Computed values

| Crystal | Case | Method | Remark | E$_{barrier}$ (polarization switching) [meV per 4-atom cell] |
|---|---|---|---|---|
| monolayer SnSe in the SnS structure | at +2% strain along the armchair axis with the other axis held, uniform polarization reversal at fixed lattice | HSE06 on r2SCAN+rVV10 geometries | not checked against measurements; not at this method's own saddle | 87.42 |
| an SnS-type monolayer of GeS | at +4% biaxial strain, uniform polarization reversal at fixed lattice | DFT-LDA | not checked against measurements | 127.29 |